Simulation summary

La2Po2O7(110) (space group Fd-3m); r²SCAN (remark: perhaps lowered by a distortion); E_surf: 0.72 J m⁻²
PtGe3O8(100) (space group P-421m); r²SCAN; E_surf: 1.44 J m⁻²
WMo2Al8(112) (space group C2/m); r²SCAN; E_surf: 1.94 J m⁻²
CoNi7(331) (space group Fm-3m); r²SCAN; E_surf: 2.47 J m⁻²
NaLiMgSiTe4(101) (space group I-4); r2SCAN+rVV10 (remark: may be polar); E_surf: 0.40 J m⁻²
HgTe (space group P3221), (11-20) surface; r2SCAN+rVV10; E_surf: 0.35 J m⁻²
V2CSe2 (space group P-3m1), (0001) surface; r²SCAN; E_surf: 0.04 J m⁻²
Eu3Sc4O9(0001) (space group R3); r²SCAN (remark: may be polar); E_surf: 1.25 J m⁻²
Ti3TaO2(20-21) (space group P-6m2); r²SCAN; E_surf: 2.19 J m⁻²
MnHfO3 (space group R3c), (0001) surface; r2SCAN+U; E_surf: 1.61 J m⁻²
V5B12(01-15) (space group R-3m); r²SCAN; E_surf: 2.98 J m⁻²
MgV2O4 (space group I41/amd), (103) surface; r²SCAN; E_surf: 1.68 J m⁻²
NiCu2Be3(10-12) (space group P-3m1), no spin; r²SCAN; E_surf: 2.05 J m⁻²
AgCd3Pd(PO4)3 (space group C2/c), (111) surface; r2SCAN+rVV10 (remark: perhaps lowered by a distortion); E_surf: 0.83 J m⁻²
SrPdIn2(130) (space group Cmcm); r²SCAN; E_surf: 0.74 J m⁻²
WSi(101) (space group Pnma); r²SCAN; E_surf: 2.14 J m⁻²